Calculated properties

| formula | symmetry | case | theory | strain-induced change in total energy [meV/atom] | mean in-plane stress (negative in compression) [GPa] |
|---|---|---|---|---|---|
| La1 Mo1 N3 | No. 11 | ε_biax = +2% in the (001) plane | GAM | 6.815 | 3.391 |
| ordered CdSe0.5Te0.5 | No. 156 | ε_biax = +3% in the (11-20) plane | r2SCAN meta-GGA | 11.37 | 2.033 |